DFT results

Formula, Space group, System, Theory, Remark, Result
V_O with 2 added H near the a-Al2O3/a-InGa3Zn2O8 interface, -, 5.2 Å into the amorphous Al2O3 from interface 1, HISS, one site in one model; a metastable level in HSE06; the same calculation in HSE06 missed its lab check, (+1/0) charge transition level above the VBM of amorphous InGa3Zn2O8 2.65 eV
F_O defect in a-Ga-Zn-O (Ga/Zn = 1/2), -, "at an O site originally bonded to Ga at 1.86 Å, Ga at 1.87 Å, Zn at 2.00 Å", r2SCAN meta-GGA, a learned potential made the glass; not checked against measurements; one site in one model; in a larger cell the conduction band may take its electrons; includes a lasting rearrangement of the glass, charge-state transition level (1-/1+) under the CBM -0.58 eV
a-In–Ga–Zn–O with cation ratio In:Ga:Zn = 2:1:1, -, "O atom (bonded to 2 In, 1 Ga and 1 Zn; 2.68 Å from the defect) at an O vacancy (charge +2; the missing O was bonded to 1 In and 2 Ga; nearest metals In at 2.1 Å, Ga at 2.6 Å, Ga at 2.7 Å, Zn at 3.2 Å and In at 3.3 Å)", LAK on r²SCAN geometries, such values missed their lab check; a learned potential made the glass, C_Q(¹⁷O) -2.59 MHz
gas-phase dissociation La(iPr-fmd)2⁻ → La(iPr-fmd) + iPr-fmd⁻, -, "iPr-fmd: N,N'-diisopropylformamidinato", ωB97M-V//ωB97X-D3(BJ), not checked against measurements; a ground state's spin is unsure, 0 K dissociation energy 2.88 eV
diamond (C), -, "O_C center, in its lowest form at each charge", HSE06 hybrid DFT, the spin is unsure, "minimum principal component of the elastic dipole tensor for q = 0 (positive = expansive) -2.9 eV; median of the three elastic dipole tensor eigenvalues for the defect with charge 0 (positive when the crystal tends to expand) 18.1 eV; highest principal component of the elastic dipole tensor, P_max (charge state 0, positive for expansion of the host) 21.6 eV"
bare Ru(0001), -, "C atom (in C13H17HfO; bonded to 3 H and C; C-C 1.49 Å) of reacted Hf(MeCp)2Me(OMe) (split into C13H17HfO (on Ru) and CH3 (on Ru)), coverage 0.63 per nm²", RPBE ΔSCF on r²SCAN+rVV10 geometries, "its lab check passed, but had no case like this; other products may be lower", "binding energy of the C 1s photoemission line (zero at the Fermi level, calibrated using one measured line) 284.91 eV"
a random diamond-cubic Si0.333Ge0.667 alloy, -, -, r2SCAN meta-GGA, -, mean Bader charge of Ge -0.11 e; mean Bader charge of Si 0.23 e
Ni2Al3, P-3m1, "randomly placed interstitial O atoms, 6.0 per 100 lattice sites, begun on the site that a DFT search chose", LDA on PBEsol geometries, the interstitials may not be on their most stable site; many interstitials left their starting site; not fully relaxed, density of states at the Fermi level 0.25 states/(eV atom)